Calculated properties

With rev-vdW-DF2, we obtain for Co/Si-terminated CoSi(100) with adsorbed SiI3 (remark: some starts fell apart, so it may be short-lived) a shortest bond from adsorbate I to surface Co of 2.60 Å, a shortest bond from adsorbate Si to surface Co of 2.18 Å and a longest I-Si bond length within the adsorbate of 2.84 Å.
Calculations on H_i near the m-HfO2(001)/a-SiO2 interface (in m-HfO2, 5.6 Å from interface 2, coordinated to 1 O for q = +1 and 3 Hf for q = -1) with HSE06 hybrid DFT (remark: one site in one model) yield a net spin moment (charge state +1) of 0.00 μB, a length of the H atom's shortest bond, to O (charge state +1) of 0.964 Å and an intrinsic atomic orbital (IAO) charge of the H atom (charge state +1) of 0.38 e.
Calculations on the gas-phase reaction Ti(N(CH3)2)4 + SiH(NH2)3 → TiH(N(CH3)2)3 + Si(NH2)3(N(CH3)2) (second reactant: a molecular model of a hydride on nitride; surface modeled: silicon nitride) with transition-state theory with Eckart tunneling on PW6B95-D3(BJ)//ωB97X-D3(BJ) (remark: not checked against measurements) yield a log10 of the rate constant in cm³ molecule⁻¹ s⁻¹ (100 °C, high-pressure limit) of -23.8, a log10 of the rate constant in cm³ molecule⁻¹ s⁻¹ (200 °C, high-pressure limit) of -22.2, a log10 of the rate constant in cm³ molecule⁻¹ s⁻¹ (300 °C, high-pressure limit) of -21.1 and a log10 of the rate constant in cm³ molecule⁻¹ s⁻¹ (400 °C, high-pressure limit) of -20.3.
Calculations on Na on In's site in bixbyite In2O3 in Ia-3 (charge 0, on the In site with 6 O at 2.13 to 2.23 Å) with r2SCAN meta-GGA (remark: such values missed their lab check, which had only other elements) yield an initial-state In 3d binding-energy shift from the perfect crystal (mean over 4 atoms 3.2 Å from the defect's centre) of -0.23 eV, an initial-state In 3d binding-energy shift from the perfect crystal (mean over 2 atoms 3.4 Å from the defect's centre) of 0.18 eV and an initial-state In 3d binding-energy shift from the perfect crystal (one atom 3.9 Å from the defect's centre) of -0.17 eV.
Calculations on the gas-phase abstraction Ru(dmbd)(CO)3 + CH3 → Ru(CH3C(CH2)C(CH2)CH2)(CO)3 + CH4 (dmbd: 2,3-dimethylbutadiene) with r²SCAN-D4//ωB97X-D3(BJ) (remark: the same calculation in ωB97M-V missed its lab check on transition metals' reaction enthalpies) yield a reaction enthalpy at 298 K of -52.4 kJ/mol.
With r²SCAN-D4/SMD//B3LYP-D4, we obtain for the aqueous cleavage of the Al-O bond of Al(OH)2(H2O)-OSi(OH)3 (a cluster model of a silicate of Al) by HF (3 further explicit waters, etchant at 1 mol/L, a path on which the metal first binds the new group) (remark: this method missed its lab check; includes the metal's uptake of water; the metal may hold too few waters; forms with a further bridge, which can be much lower, were left out) a Gibbs energy of the reactant complex relative to the separated reactants (25 °C) of -21.3 kJ/mol, a Gibbs energy of the first transition state relative to the separated reactants (Al-F forms and H transfer, 25 °C) of 4.5 kJ/mol, a Gibbs energy of the first intermediate relative to the separated reactants (with the bond whole and a new group other than water on the metal, 25 °C) of -54.1 kJ/mol, a Gibbs energy of the second transition state relative to the separated reactants (H transfer, 25 °C) of -29.5 kJ/mol, a Gibbs energy of the second intermediate relative to the separated reactants (with the bond whole and a new group other than water on the metal, 25 °C) of -33.0 kJ/mol and a Gibbs energy of the third transition state relative to the separated reactants (Al-O breaks, 25 °C) of -11.6 kJ/mol.
Calculations on the gas-phase dissociative electron attachment e⁻ + PF5 → PF4 + F⁻ with PBE0-D3(BJ)//ωB97X-D3(BJ) (remark: not checked against measurements) yield a thermochemical threshold energy at 0 K of 2.14 eV.
Calculations on a Zn atom (bonded to 4 O; 3.81 Å from the defect) at an O vacancy holding one H (charge -1; as H on metal; the missing O was bonded to 4 In; nearest metals In at 1.7 Å, In at 2.2 Å, In at 2.3 Å, In at 2.6 Å and In at 3.7 Å) in a-In–Ga–Zn–O with cation ratio In:Ga:Zn = 5:1:6 with r2SCAN meta-GGA (remark: not checked against measurements; a learned potential made the glass; it may ionize in a larger cell; metals trap two of the electrons, and in HSE06 such forms are almost never as stable as charge +1; without the cell's charged background, about 0.2 eV higher per unit of positive charge; with the core hole its sign may differ) yield an initial-state Zn 1s binding-energy shift (relative to its element's mean in the defect-free film) of 0.33 eV and an initial-state Zn 1s binding-energy shift (relative to the same atom without the defect) of 0.19 eV.
Calculations on an O atom (bonded to 2 Ga and 1 Zn at 1.83 to 2.02 Å) (the higher in coupling of 2 such) in a-In–Ga–Zn–O with cation ratio In:Ga:Zn = 1:3:2 (pristine, quenched model 5) with r2SCAN meta-GGA (remark: such values missed their lab check; a learned potential made the glass) yield a quadrupole coupling C_Q of ¹⁷O of 6.05 MHz and a field-gradient asymmetry η of 0.51.
With CCSD(T)//ωB97X-D3(BJ), we obtain for the gas-phase dissociative electron attachment e⁻ + OsOF → OsO + F⁻ (remark: not checked against measurements; some of this molecule's thresholds have a large triples correction; a ground state's spin is unsure; lacks the spin-orbit correction) a thermochemical threshold energy at 0 K of 2.21 eV.
Calculations on an O atom (bonded to 3 In and 1 Zn at 2.12 to 2.19 Å) in amorphous In-Zn-O with In:Zn = 1:3 (pristine, quenched model 4) with r2SCAN meta-GGA (remark: such values missed their lab check; a learned potential made the glass) yield a quadrupole coupling C_Q of ¹⁷O of 4.00 MHz and a field-gradient asymmetry η of 0.56.
With optB88-vdW//rev-vdW-DF2, we obtain for the splitting of surface-bound N2H4 into 2 surface-bound NH2 fragments on iridium(111) with a pre-existing fluorine coverage of 13.6 atoms per nm² (supercell area of 1.03 nm²) (remark: not checked against measurements) a reaction energy (each species adsorbed separately) of 0.21 eV.
With DFT (PBEsol), we obtain for Hf0.5Zr0.5O2 (Pca2₁) doped with Si at 6.25% of the cation sublattice (biaxially strained (-2%) (111) film, single Hf15Zr15Si2O64 SQS, coherent polarization reversal through the tetragonal structure) (remark: the same calculation in r2SCAN+rVV10 missed its lab check; the tetragonal structure is distorted; real films switch at far lower fields) an intrinsic coercive field from the path's steepest slope (forward) of 16.6 MV/cm and an intrinsic coercive field from the path's steepest slope (backward) of 10.6 MV/cm.
With LC-ωPBE-D3(BJ)/SMD//B3LYP-D4, we obtain for the aqueous oxidation of the Si-H bond of SiH(SiH3)2-H (a cluster model of silicon) by HO2⁻ (1 further explicit water, etchant at 1 mol/L, multistep oxidation) (remark: this method missed its lab check; with so few waters the separated reactants lie too high, so the etchant seems too reactive) a Gibbs energy barrier at 25 °C (largest rise from the reactants or any minimum reached first) of 95.2 kJ/mol and a log10 of the Eyring rate per bond in s⁻¹ (25 °C, 1 mol/L of etchant) of -3.9.
With transition-state theory on r²SCAN+rVV10, we obtain for the reaction MoO2Cl2 → MoO2Cl2* (between the inhibitors) at a full inhibitor layer of butanethiol (bound by BuSH → C4H9S* + ½ H2; 5.7 per nm²), less one molecule per cell, on clean Ru(0001) (surface cell area 1.57 nm², p = 10 Pa) (remark: not checked against measurements; from a constrained structure, not a true saddle; the adsorbed precursor is ionized, so this holds only at about one per cell; the top may be a constrained point on the way into the layer; with estimated vibrations) a Arrhenius activation energy of the reaction from the adsorbed state (400 °C) of 0.52 eV, a log10 of the prefactor of the reaction from the adsorbed state in s⁻¹ (400 °C) of 12.2 and a log10 of the rate constant of the reaction from the adsorbed state in s⁻¹ (400 °C) of 8.3.
Calculations on the aqueous [Co(H2PO4)(H2O)5]⁺ ion (octahedral, quartet, ligand bound by 1 phosphoryl O, protonated at phosphoryl O ×2; ligand, in any protonation state: phosphate) with B3LYP-D4/C-PCM with 12 explicit outer waters yield a mean bond length from Co to the ligand's phosphoryl O of 2.086 Å, a mean bond length from Co to water of 2.152 Å, a number of hydrogen bonds donated to the outer waters of 10 and a number of hydrogen bonds accepted from the outer waters of 6.